Task: estimate the r2SCAN on r2SCAN+rVV10 geometries result for a Cl atom (bonded to Si; one of 4 alike) of intact adsorbed Si2Cl6 on clean (0001) surface of ruthenium (coverage 0.99 per nm²) (remark: at best metastable, as a reacted form is lower; a charge-transfer final state, so the main line may lie higher).
Answer: Bader charge on Cl in the core-hole state, including the charge of the hole -0.09 e and number of electrons gained by the adsorbate on core-hole formation from Bader analysis, which overestimates the charge transfer 0.79

Q: What does DFT-r2SCAN give for the H_i–N_O center in bixbyite In2O3 (Ia-3) (in its lowest form at each charge) (remark: not checked against measurements)?
A: The minimum principal component of the elastic dipole tensor for q = 0 (positive = expansive) is 2.7 eV, the middle principal value of the elastic dipole tensor P_ij at q = 0 (positive = expands the crystal) is 3.8 eV and the largest principal value of the elastic dipole tensor in charge state 0 (positive for lattice expansion) is 4.8 eV.

Task: estimate the r2SCAN+rVV10//rev-vdW-DF2 result for CHCH(O)CHC* on Ir(111) (remark: the same calculation in rev-vdW-DF2 missed its lab check).
Answer: ΔE_f (vs. CH4(g), H2O(g), H2(g)) 5.11 eV

Task: estimate the PBEsol ΔSCF on r2SCAN+rVV10 geometries result for a surface Co atom (bonded to H and 7 Si; 0.6 Å below the adsorbate-free surface's top heavy atom) beside reacted B2H6 (split into B2H5 (on Co and Si) and H (on Co)) on bare CoSi2(111), ending in a Si-Co-Si trilayer (coverage 0.91 per nm²) (remark: its lab check passed, but had no case like this; other products may be lower).
Answer: Co 2p3/2 core-level shift with respect to the substrate line -0.05 eV

Q: What does B2GP-PLYP-D3(BJ)//ωB97X-D3(BJ) give for the gas-phase dissociative ionization e⁻ + Hf(NMe2)2(OiPr) → Hf(NMe2)(OiPr)⁺ + NMe2 + 2 e⁻ (remark: not checked against measurements)?
A: The reaction threshold energy from thermochemistry at 0 K is 9.50 eV.

Task: estimate the one-shot HSE06 on r2SCAN+rVV10 orbitals and geometries result for a slab model of the orthorhombic Pca21 HfO2 (010) surface (free-standing, 8 cation layers) (polar axis c, with 2 × (O replaced by 2 F) on each face per 26 Å² cell) (remark: not checked against measurements; the k-mesh can miss a band edge).
Answer: IP (average of both sides) 8.36 eV, electron affinity E_vac − E_C (avg. of both sides) 2.33 eV and theoretical bandgap (counting any surface states) 6.02 eV

Q: What does rev-vdW-DF2//r2SCAN+rVV10 give for the reaction Al* + 3 F* + 3 HNMe2(g) → Al vacancy + Al(NMe2)3(g) + 3 HF(g) at a top Al atom (originally bonded to 3 F and 3 O) on fluorinated α-Al2O3(0001), with 10.2 F per nm² (in a rebuilt form of the surface, 1.37 nm² cell) (remark: r2SCAN+rVV10 missed its lab check on which materials etch; the starting site has a lower form; the surface has many rebuilt forms, and lower ones may exist)?
A: The overall ΔE per removed atom is 7.05 eV.

Task: estimate the transition-state theory with Eckart tunneling on ωB97M-V//ωB97X-D3(BJ) result for the gas-phase reaction Si(CH3)2(N(CH3)2)2 + B(OH)(OSiH3)2 → Si(CH3)2(N(CH3)2)(OB(OSiH3)2) + HN(CH3)2 (second reactant: a molecular model of boron's hydroxyl; surface modeled: silica) (remark: not checked against measurements; part of the path wasn't followed, so the barrier may be higher).
Answer: log10(k_∞/k_coll) at 100 °C -13.0, log10(k_∞/k_coll) at 200 °C -11.8, log10(k_∞/k_coll) at 300 °C -11.0 and log10(k_∞/k_coll) at 400 °C -10.4

Task: estimate the DFT-HSE06 result for interstitial H near the interface of ZrO2/SiO2 on Si(001) (1.0 Å into the Si from interface 1, the upper (001) face of Si against SiO2, bonded to 2 Si at charge +1, bonded to 1 Zr at charge -1) (remark: one site in one model; this method missed its lab check).
Answer: isotropic part of the 29Si hyperfine tensor at the atom with the largest spin, charge state 0 -99.3 MHz

Task: estimate the DFT-r2SCAN result for an In atom (neighbours O at 2.07, 2.11, 2.15, 2.16 and 2.21 Å; nearest metal Ga at 2.98 Å; 7.3 Å from the defect) at an O vacancy holding two H (charge +1; as one H on metal and a hydroxyl; the missing O was bonded to 1 In, 1 Ga and 1 Zn; nearest metals Ga at 1.7 Å, Zn at 2.0 Å, Zn at 2.9 Å, In at 3.0 Å and In at 3.6 Å) in amorphous InGaZnO4 of low density (5.24 g/cm³) (remark: a learned potential made the glass).
Answer: s contribution to the local spin moment in the PAW sphere 0.003 electrons, p contribution to the atom's net spin in its projector augmented-wave (PAW) sphere 0.000 electrons and local d spin magnetization in the PAW sphere 0.000 electrons

Task: estimate the scalar-relativistic r2SCAN result for an isolated neutral Li–Pd atom pair (lowest electronic state found, the interaction energy over the bare nuclei's repulsion) (remark: not checked against measurements).
Answer: screening function of the repulsive pair potential at 0.35 Å 0.144, screening function of the repulsive pair potential at 0.4 Å 0.115, screening function of the repulsive pair potential at 0.45 Å 0.0928, screening function of the repulsive pair potential at 0.5 Å 0.0755, screening function of the repulsive pair potential at 0.6 Å 0.0515 and screening function of the repulsive pair potential at 0.7 Å 0.0359

Q: What does RPBE//r2SCAN+rVV10 give for the reaction Al* + 3 F* + 3 HI(g) → AlI3(g) + 3 HF(g) at the added Al atom (originally bonded to 5 F) on α-AlF3(01-12) decorated with a single added AlF3 unit (1.92 nm² cell) (remark: r2SCAN+rVV10 missed its lab check on which materials etch)?
A: The overall ΔE per removed atom is 2.64 eV.

Task: estimate the r2SCAN+rVV10 result for a shorted capacitor of polar (Pca21) HfO2 (001) between Si-ended WSi2(001) electrodes (8 cation planes thick, tetragonal WSi2 strained to fit the film, abrupt single-domain model, polarization counted from cubic fluorite) (remark: this method missed its lab check; includes any change in the interface's bonding).
Answer: switching-induced shift of the electron injection barrier (P away from minus toward the electrode) -0.66 eV, Φ_n(P away from electrode) − Φ_n(P toward electrode), scaled to a thick film -0.56 eV and effective screening length λ_eff -0.045 Å

Q: What does LAK on r2SCAN geometries give for an O atom (bonded to 3 In; to 4 In without the defect; 3.74 Å from the defect) at interstitial H (charge +1; as a hydroxyl; nearest metals In at 2.6 Å, In at 2.6 Å, Ga at 2.7 Å, In at 3.1 Å and Zn at 3.2 Å) in amorphous In-Ga-Zn oxide (In:Ga:Zn = 10:1:1) (remark: such values missed their lab check; a learned potential made the glass; the sign means little, as η is near 1)?
A: The NQCC C_Q for ¹⁷O is 4.12 MHz.

Q: What does PW6B95-D3(BJ)//ωB97X-D3(BJ) (ωB97X-V for some structures) give for the gas-phase oxidative addition Ru(chd)(CO)2 + H2O → RuH(chd)(OH)(CO)2 (chd: 1,3-cyclohexadiene) (remark: the same calculation in ωB97M-V missed its lab check on transition metals' reaction enthalpies; a species has a lower, rearranged form)?
A: The reaction enthalpy ΔH_r (298 K) is 11.8 kJ mol⁻¹.

Task: estimate the r2SCAN+rVV10 result for monoclinic (P21/c) HfO2 with Gd on 6.25% of the cation sites and compensating vacancies on 1.56% of the O sites (clamped to the polar phase's (111) plane at +1% biaxial strain, in its own lowest orientation, one quasi-random Hf30Gd2O63 cell) (remark: the monoclinic phase is strongly distorted).
Answer: effective coordination number of gadolinium 6.6, average bond length l_av of Gd 2.322 Å, effective coordination number of hafnium 6.1, average bond length l_av of Hf 2.113 Å, effective coordination number of oxygen 3.1 and average bond length l_av of O 2.123 Å

Q: What does DFT-r2SCAN give for Si (Fd-3m) (in uniaxial strain normal to (110), lateral lattice held)?
A: The separation of the neighboring silicon atoms pulled apart most under tensile loading to 15% strain is 2.564 Å, the separation of the neighboring silicon atoms pulled apart most under tensile loading to 18% strain is 2.612 Å, the separation of the neighboring silicon atoms pulled apart most under tensile loading to 21% strain is 2.660 Å, the separation of the neighboring silicon atoms pulled apart most under tensile loading to 24% strain is 2.710 Å, the separation of the neighboring silicon atoms pulled apart most under tensile loading to 27% strain is 2.765 Å and the separation of the neighboring silicon atoms pulled apart most under tensile loading to 30% strain is 2.816 Å.

Q: What does ωB97M-V without VV10//ωB97X-D3(BJ) give for gaseous InOF (name: fluorooxoindium) (remark: not checked against measurements)?
A: The mean static electronic polarisability is 5.63 Å3.

Task: estimate the RPBE result for the coincidence interface of Rh(111) with TiN(001) (matched at 16:11 surface cells, rotated by 4.3°, TiN strained by 2.4% and -0.8%) (remark: the same calculation in r2SCAN missed its lab check; an idealized interface).
Answer: work of adhesion of the interface 1.41 J/m²

Q: What does transition-state theory on PBE0-D3(BJ) give for the gas-phase reaction Zn(iPr)2 + HF → Zn(iPr)F + C3H8 (remark: not checked against measurements; the barrier from the reactants' complex may be much higher)?
A: The log10(k′/s⁻¹), with k′ the pseudo-first-order rate constant at 100 Pa co-reactant and 200 °C is 0.0, the log10(k′/s⁻¹), with k′ the pseudo-first-order rate constant at 100 Pa co-reactant and 300 °C is 0.5 and the log10(k′/s⁻¹), with k′ the pseudo-first-order rate constant at 100 Pa co-reactant and 400 °C is 0.9.

Q: What does rev-vdW-DF2 on r2SCAN+rVV10 geometries give for the reaction B-N + H2O → B-OH + H-N of one molecule with one B-N bond in amorphous SiBCN with 8% H (modelled as Si28B24N54C8H10) (at one 1.44 Å bond picked for a low product, with the attacked B bonded to 2 N and 1 C, and the leaving N to 1 H and 2 B at angles of 104° and 114° to the bond) (remark: barely checked against measurements; the glass is a bond-switching model; this glass's gap and easiest reactions may be those of defects; probably about 0.2 eV too low, to judge by coupled cluster on molecules)?
A: The E_TS (vs. free gas + empty glass) is 1.15 eV and the barrier height from the molecule's lowest-energy configuration adjacent to the bond is 1.30 eV.

Task: estimate the LAK on r2SCAN geometries result for a Zn atom (bonded to 5 O; 2.67 Å from the defect) at an O vacancy holding two H (charge +2; as one H on metal and a hydroxyl; the missing O was bonded to 2 Ga and 1 Zn; nearest metals Ga at 1.8 Å, Zn at 1.9 Å, Ga at 2.0 Å, Ga at 3.2 Å and Ga at 3.4 Å) in a-In–Ga–Zn–O with cation ratio In:Ga:Zn = 1:1:4 (remark: such values missed their lab check; a learned potential made the glass).
Answer: ⁶⁷Zn NQCC (C_Q) 9.0 MHz

Q: What does r2SCAN + Landauer transport give for the fluorine-containing Σ = 3 (110) twist boundary in body-centred cubic Mo (interstitial, 2.37 solute atoms per nm²) (remark: this method missed its lab check on pure metals' clean boundaries; may not be converged)?
A: The excess specific resistance relative to the clean boundary is 0.302 fΩ m², the area-specific resistance is 1.06 fΩ m², the average electron reflection coefficient is 55.1 % and the G/A (Landauer) is 0.5191 ×10¹⁵ S/m².

Q: What does DFT-HSE06 give for Si on Ga's site next to a vacancy of Ga in wurtzite GaN (P63mc) (charge +1, spin 3/2, about C1 symmetry, nucleus: Ga with 4 N at 1.93 to 1.94 Å, 1.93 Å from the atom with the most spin) (remark: a state with opposed spins is lower; the ground state is unsure; the isotropic part lacks core polarization)?
A: The ⁶⁹Ga isotropic hyperfine coupling is -35.5 MHz and the anisotropic part (A∥ − a_iso)/2 of the ⁶⁹Ga hyperfine interaction is -0.40 MHz.

Q: What does scalar-relativistic CCSD(T) give for an isolated neutral Be–Ag atom pair (lowest electronic state found, relative to the separate atoms) (remark: not checked against measurements)?
A: The interaction energy ΔE_int at 1.5 Å is 2.761 eV, the interaction energy ΔE_int at 1.6 Å is 1.333 eV, the interaction energy ΔE_int at 1.8 Å is -0.236 eV and the interaction energy ΔE_int at 2 Å is -0.836 eV.

Q: What does B3LYP-D4/C-PCM with no outer waters give for the aqueous [Zr(C5H7O2)(OH)(H2O)4]²⁺ ion (pentagonal bipyramidal, singlet, ligand bound by 2 carbonyl O; ligand, in any protonation state: acetylacetonate)?
A: The O-H bond distance (most positive H) is 0.972 Å, the zero-point energy is 582.1 kJ mol⁻¹ and the CN(Zr) is 7.

Q: What does DFT-PBEsol give for SrTiO3 perovskite ((001) film clamped to the lattice of BaSnO3, space group Ima2, pseudocubic axes a ≤ b, single domain at 0 K and fixed strain) (remark: the same calculation in r2SCAN+rVV10 missed its lab check; the cell is polar, so this may be a frozen ferroelectric's response; omits the quantum motion that keeps real SrTiO3 non-polar)?
A: The smallest principal component of the static permittivity tensor is 19.2, the middle eigenvalue of the static dielectric tensor is 38.8 and the largest eigenvalue of the static dielectric tensor is 39.9.

Q: What does r2SCAN-D4//ωB97X-D3(BJ) give for gaseous Se(SiMe3)Cl (name: chloro(trimethylsilyl)selenium) (remark: not checked against measurements)?
A: The IP_vert is 8.43 eV, the adiabatic ionization energy is 8.21 eV, the vertical electron affinity is 0.48 eV, the adiabatic electron affinity (EA_a) is 1.91 eV and the VDE of the anion is 3.21 eV.

Task: estimate the TASK result for Ga on As's site near the interface of pseudomorphic Al0.25Ga0.75As on GaAs(001) (4.9 Å into the Al0.25Ga0.75As from interface 1, at a site bonded to 1 Al + 3 Ga) (remark: one site in one model; the same calculation in HSE06 missed its lab check).
Answer: effective U for charge state 0 0.49 eV and effective U for charge state -1 0.36 eV

Q: What does r2SCAN-D4//ωB97X-D3(BJ) give for the gas-phase dissociative electron attachment e⁻ + SnH2Et2 → SnH2Et⁻ + C2H5 (remark: not checked against measurements)?
A: The reaction threshold energy from thermochemistry at 0 K is 0.72 eV.

Q: What does scalar-relativistic Hartree-Fock give for an isolated neutral P–Ni atom pair (lowest electronic state found, spin-unrestricted) (remark: unlike r2SCAN's)?
A: The N_α − N_β at R = 0.35 Å is 3, the N_α − N_β at R = 0.7 Å is 3, the N_α − N_β at R = 1.4 Å is 3, the N_α − N_β at R = 1.5 Å is 3, the N_α − N_β at R = 1.6 Å is 3 and the N_α − N_β at R = 1.8 Å is 3.

Task: estimate the RPBE on r2SCAN+rVV10 geometries result for Hf adatom on free-standing single-layer 1H-MoS2 containing three empty S columns about one ring (remark: the same calculation in r2SCAN+rVV10 missed its lab check).
Answer: adsorption energy at the most stable site, relative to the isolated atom (positive = bound) 6.75 eV, transition-state energy relative to the isolated atom, for passage through the sheet -3.79 eV, energy relative to an adatom on the pristine sheet at its deepest site -4.81 eV and transition-state energy for passing through the sheet, relative to an adatom on the pristine sheet -1.86 eV